Simulation summary

the surface reaction CH2CH2CH2C_ads → CHCH2CH2C_ads + H_ads on single-crystal Ru(0001) was studied in rev-vdW-DF2 (remark: this method missed its lab check), where its Ea from the adsorbed reactant equals 0.36 eV.
the reaction CHCO* → CHC* + O* on Ir(111) was studied in r2SCAN+rVV10//rev-vdW-DF2 (remark: the same calculation in rev-vdW-DF2 missed its lab check), where its Ea from the adsorbed reactant equals 1.96 eV.
Within optB88-vdW//rev-vdW-DF2, the reaction Ni(CH2CHCH2)(Cp)* → Ni(CH2CHCH2)* + (Cp)* on Ni/Si-terminated NiSi(111) precovered with 13.0 Si per nm² (1.16 nm² cell) (remark: the same calculation in rev-vdW-DF2 missed its lab check on clean surfaces' barriers; DFT didn't follow the whole path) is found to have an Ea from the adsorbed reactant of 0.72 eV, a reverse activation barrier from the separately adsorbed products of 2.82 eV and an apparent activation barrier, referenced to the gas-phase reactant of -0.04 eV.
the dissociation step CH3NH(a) → CH3(a) + NH(a) on the Si-terminated C49-TiSi2(021) slab (bulk cell with a < c < b) was studied in optB88-vdW//rev-vdW-DF2 (remark: the same calculation in rev-vdW-DF2 missed its lab check), where its Ea from the adsorbed reactant equals 2.24 eV.
C2H6* dissociation to 2 CH3* on the Si termination of NiSi2(111) was studied in optB88-vdW//rev-vdW-DF2 (remark: the same calculation in rev-vdW-DF2 missed its lab check), where its Ea from the adsorbed reactant equals 2.18 eV and its apparent activation barrier, referenced to the gas-phase reactant equals 1.92 eV.
the reaction tmm* → CH2C(CH)CH2* + H* on Si-terminated tetragonal MoSi2(112) (tmm: trimethylenemethane) was studied in optB88-vdW//rev-vdW-DF2 (remark: the same calculation in rev-vdW-DF2 missed its lab check), where its Ea from the adsorbed reactant equals 1.33 eV.
C2* → 2 C* on the Al-terminated Al3Ti(110) surface was studied in r2SCAN+rVV10//rev-vdW-DF2 (remark: the same calculation in rev-vdW-DF2 missed its lab check; the saddle has no imaginary mode on a rigid slab), where its Ea from the adsorbed reactant equals 1.41 eV.
Within rev-vdW-DF2, Al(CH3CH(CH2)CH3)3F* → Al(CH3CH(CH2)CH3)3* + F* on the Al-terminated γ-TiAl(110) surface (remark: this method missed its lab check; only an estimate, as no saddle converged) is found to have an Ea from the adsorbed reactant of 1.05 eV.
Within r2SCAN+rVV10//rev-vdW-DF2, the reaction SiClF3* → SiClF2* + F* on Si-terminated CoSi2(111) (remark: the same calculation in rev-vdW-DF2 missed its lab check) is found to have an Ea from the adsorbed reactant of 1.12 eV and an apparent activation barrier, referenced to the gas-phase reactant of 0.83 eV.
the TaN(10-11) surface reaction CHCHC* → CHCC* + H* (ε phase, N-terminated slab) was studied in optB88-vdW//rev-vdW-DF2 (remark: the same calculation in rev-vdW-DF2 missed its lab check; a much lower path may exist), where its Ea from the adsorbed reactant equals 1.59 eV.
the reaction SiH3OC(CH3)(CHC(CH3)(O))* → acac* + SiH3* on Rh(211) (acac: acetylacetonate) was studied in rev-vdW-DF2 (remark: this method missed its lab check; a lower, chelated state may have been missed; the path may rise further; it probably has a faster way to split; only an estimate, as no saddle converged; further bonds break past the saddle), where its Ea from the adsorbed reactant equals 0.16 eV.
the reaction O2* → 2 O* on Al/Rh-terminated RhAl(110) was studied in rev-vdW-DF2 (remark: this method missed its lab check; it probably has a faster way to split), where its Ea from the adsorbed reactant equals 0.01 eV and its apparent activation barrier, referenced to the gas-phase reactant equals -1.51 eV.
splitting of Al(CH3)Cl* into co-products AlCl* and CH3* on the (321) face of molybdenum was studied in RPBE//rev-vdW-DF2, where its Ea from the adsorbed reactant equals 0.21 eV.
Within RPBE//rev-vdW-DF2, the reaction CH3CH2CH2C* → CH3CH2CHC* + H* on Co/Si-terminated CoSi(100) is found to have an Ea from the adsorbed reactant of 0.59 eV.
Within r2SCAN+rVV10//rev-vdW-DF2, the reaction CHCHCHCHCHC* → CHCCHCHCHC* + H* on Ru/Si-terminated CsCl-type RuSi(110) (remark: the same calculation in rev-vdW-DF2 missed its lab check; the barrier may be too low, as DFT didn't follow the whole path) is found to have an Ea from the adsorbed reactant of 1.02 eV.
the reaction Al(acac)* → Al* + acac* on Al-terminated θ-CuAl2(001) precovered with 10.9 O per nm² (1.46 nm² cell, acac: acetylacetonate) was studied in r2SCAN+rVV10//rev-vdW-DF2 (remark: the same calculation in rev-vdW-DF2 missed its lab check on clean surfaces' barriers; the surface itself rearranges; the layer rearranges into a lower form than its reference; the layer has a lower arrangement that the search missed; the saddle has no imaginary mode on a rigid slab; counts from the reactant's rearranged layer; the top may be too high, as its layer is in a higher form than the reactant's; may include a further rebuilding of the surface; the barrier may be too low, as DFT didn't follow the whole path), where its Ea from the adsorbed reactant equals 1.93 eV.
Within rev-vdW-DF2, the reaction SiH2Cl2* → SiH2Cl* + Cl* on Si-terminated ZrSi2(021) (axes c < a < b) (remark: this method missed its lab check; DFT didn't follow the whole path) is found to have an Ea from the adsorbed reactant of 0.20 eV and an apparent activation barrier, referenced to the gas-phase reactant of -0.26 eV.
Within optB88-vdW//rev-vdW-DF2, the reaction Al(acac)(CH3)* → Al(acac)* + CH3* on Al/Ni-terminated NiAl(110) (acac: acetylacetonate) (remark: the same calculation in rev-vdW-DF2 missed its lab check) is found to have an Ea from the adsorbed reactant of 0.93 eV.
MoO(NH3)Cl4* → MoO(HCl)(NH2)Cl3* on the Mo/N-terminated β-Mo2N(001) surface was studied in rev-vdW-DF2 (remark: this method missed its lab check; the top lies below the separated reactants or products), where its Ea from the adsorbed reactant equals 1.72 eV.
the surface reaction CH3N(CH)CH2CN(CH3)CH3_ads → CH3N(CH)CH2CN(CH2)CH3_ads + H_ads on single-crystal Co(0001) was studied in optB88-vdW//rev-vdW-DF2 (remark: the same calculation in rev-vdW-DF2 missed its lab check), where its Ea from the adsorbed reactant equals 0.95 eV.
SiF3CH3* → CH3* + SiF3* on Ni-terminated δ-Ni2Si(100) (lattice parameters b < a < c) was studied in RPBE//rev-vdW-DF2 (remark: the reactant is unbound in this method, so this means little), where its Ea from the adsorbed reactant equals 1.00 eV.